Task: estimate the PBEsol+D3(BJ) result for the (11-20) facet of Mg₂SSe (R3m) (10.3 Å thin film).
Answer: EA 3.25 eV

Q: What does HSEsol give for the (11-20) facet of wurtzite InAs (8.6 Å thin film)?
A: The EA is 3.90 eV.
In experiments on InAs (cubic, F-43m), the electron affinity is 4.9 eV.

Q: What does HSE06@PBE give for the (100) facet of CdZn₂S₂Se (Imm2) (5.9 Å thin film)?
A: The EA is 3.54 eV.

Task: estimate the PBEsol result for the (010) facet of Al₂GeSiO₇ (Cm) (7.8 Å thin film).
Answer: EA 4.52 eV

Task: estimate the PBEsol+D3 result for the (100) surface of GeSiO4 (P-421m) (4.3 Å film).
Answer: EA 5.47 eV

Q: What does PBEsol give for the (010) facet of InGaAs₂ (Cm) (6.2 Å thin film)?
A: The EA is 4.70 eV.

Task: estimate the PBE result for the (0001) facet of α-quartz GeO₂ (7.6 Å thin film).
Answer: EA 5.36 eV

Task: estimate the PBE+D3(BJ) result for the (11-20) surface of In4As3Sb (P3m1) (4.4 Å film).
Answer: EA 3.35 eV